{"compound": "Mn₂Ge (manganese germanide)", "space_group": "P6₃/mmc, no. 194", "method": "DFT (LDA)", "magnetization M [μ_B/atom]": 1.57}
{"compound": "In₂MnHgF₆ (indium manganese mercury fluoride)", "space_group": "Fm3̄m, no. 225", "method": "rev-vdW-DF2", "magnetization M [μ_B/atom]": 0.30}
{"compound": "Sc₂MnRu₃Si₄ (scandium manganese ruthenium silicide)", "space_group": "C222, no. 21", "method": "DFT-r2SCAN", "magnetization M [μ_B/atom]": 0.27}
{"compound": "CoB", "space_group": "P63/mmc", "system": "on the lattice of IrB", "method": "r2SCAN+SOC", "remark": "doubtful: the run may have ended in a false, metastable or unconverged electronic or spin state", "magnetization M [μ_B/atom]": 0.44}
{"compound": "BaCu3O4", "space_group": "Cmmm", "method": "EV93", "magnetization M [μ_B/atom]": 0.12}
{"compound": "Cu3Au-type MnPt₃", "method": "r2SCAN+rVV10", "magnetization M [μ_B/atom]": 1.16, "observed": "saturation moment per atom = 1.03 μB (Cu3Au type, 77 K)"}
{"compound": "Fr2RhF5", "space_group": "P4/mmm", "system": "-3% biaxial strain in the (001) plane", "method": "DFT-HSE06", "magnetization M [μ_B/atom]": 0.00}
{"compound": "BaCrNiAs₂ (barium chromium nickel arsenide)", "space_group": "I4̄m2, no. 119", "system": "ε_biax = +3.6% in the (100) plane, all other strains zero", "method": "DFT-PBEsol", "magnetization M [μ_B/atom]": 0.40}
{"compound": "Ni2RhAl", "space_group": "P4/mmm", "system": "on the lattice of Pt2RhAl", "method": "DFT-PBEsol", "magnetization M [μ_B/atom]": 0.25}
{"compound": "HfVP (hafnium vanadium phosphide)", "space_group": "P6̄2m, no. 189", "method": "vdW-DF", "magnetization M [μ_B/atom]": 0.32}
{"compound": "spinel Ni₂GeO₄", "system": "under 4 GPa", "method": "DFT-HSE06", "magnetization M [μ_B/atom]": 0.57}
{"compound": "CuCrO2", "space_group": "Cmcm", "system": "+3% uniaxial strain along [100]", "method": "DFT-PBEsol", "magnetization M [μ_B/atom]": 0.00}